First-principles data

| compound | space group | system | functional | remark | theoretical VBM–CBM gap [eV] | experimental value |
|---|---|---|---|---|---|---|
| Al4TeSe2S | P3m1 | +0.75% shear strain between [1-100] and [0001] | PBE+D4 | - | 0.63 | - |
| YGa2BN4 | P3m1 | - | DFT-HSE06 | - | 2.63 | - |
| GeSi11 | Cm | - | DFT-PBE | - | 0.59 | - |
| InAlS3 | R3c | +4.5% shear strain between [11-20] and [0001] | HSE06@PBE | - | 2.33 | - |
| TiWO5 | Pm | at 7.5 GPa | DFT-PBEsol | - | 1.26 | - |
| LiMnAs | P4/nmm | +1% biaxial strain in the (001) plane, other dimensions held | DFT-PBEsol | doubtful: the gap is so narrow that the bands may be crossed or inverted | 0.13 | - |
| L10 TiRh | - | -3% biaxial strain in the (110) plane | LDA+SOC | - | 0.00 | unstrained TiRh (phase not stated): band gap = 0 eV (a metal, no gap) |
| PbMgFeH6 | F-43m | - | PBE0 | - | 3.21 | - |